Computed values

Compound, Space group, Functional, Result
CsScS2, R-3m, r2SCAN+rVV10, electron mass (in the ab plane) 0.50 m_e; electron mass (along c) 0.66 m_e
Sr2YCu2NiO7, Ima2, r2SCAN+U, electron mass (along b) 0.70 m_e; electron mass (along c) 0.71 m_e; electron mass (along a) 11 m_e
Rb2HfTeS2, Cmcm, r2SCAN+rVV10, electron mass (along c) 0.27 m_e; electron mass (along a) 2.0 m_e; electron mass (along b) 8.2 m_e
C16H10CdN4O4S2, P-1, r2SCAN+rVV10, electron mass (at 13° from the normal to the ac plane) 7.6 m_e; electron mass (at 11° from a) 21 m_e
ordered NaBr0.5Cl0.5, R-3m, r²SCAN, electron mass (in the ab plane) 0.38 m_e; electron mass (along c) 0.37 m_e
CsUTe2Cl, P21/m, r2SCAN+rVV10, electron mass (along b) 2.9 m_e; electron mass (along [101]) 31 m_e
C8H12N2O3, P2_1, r2SCAN+rVV10, electron mass (at 4° from the normal to the bc plane) 3.1 m_e; electron mass (at 4° from c) 6.2 m_e; electron mass (along b) 8.9 m_e
Fe3(O2)4(PO4)2, P-1, r2SCAN+U+rVV10, electron mass (along a) 4.8 m_e